Ag6NbVO8 in C2 was studied in GGA-PBE, where its hole mass (harmonic mean over directions) equals 1.329 m_e.

Bi1 Ge1 Sb1 Te4 in R3m was studied in rVV10, where its hole mass (harmonic mean over directions) equals 0.056 m_e.

Within LDA, Al1 Ga1 In2 P4 in Pm is found to have a hole mass (harmonic mean over directions) of 0.200 m_e and an energy of mixing from In3AlP4 and Ga3AlP4 in the Amm2 structure of 21.11 meV/atom.

Within PBE+D3, LaBiAl2O6 in R3 is found to have a hole mass (harmonic mean over directions) of 2.043 m_e.

Pb2WO5 in C2/m was studied in GGA-PBEsol, where its hole mass (harmonic mean over directions) equals 2.456 m_e.

Within r²SCAN, Br1 Cl5 Cs2 Pb1 Sn1 in I4mm is found to have a hole mass (harmonic mean over directions) of 0.158 m_e.

Cs2Au2Br3Cl3 in Fmm2 was studied in GGA-PBE, where its hole mass (harmonic mean over directions) equals 0.303 m_e.

Within revTPSS, Mg2Cl3Br in P-6m2 (remark: doubtful) is found to have a hole mass (harmonic mean over directions) of 3.158 m_e.